First-principles data

## strontium peroxide (SrO2) (Pnma), external pressure of 10 GPa
HSE06 results
calculated band gap: 5.95 eV

## Ti2ZrSe2Te4 (P3m1), -1.6% biaxial strain in the (0001) plane
r2SCAN+SOC results
calculated band gap: 0.00 eV

## NiCuAl4 (C2/m)
r²SCAN results
formation enthalpy: -0.21 eV atom⁻¹

## CsAgO2 (Pmmm)
LDA (VWN) results
remark: doubtful
orientationally averaged effective hole mass (harmonic average): 1.919 m_0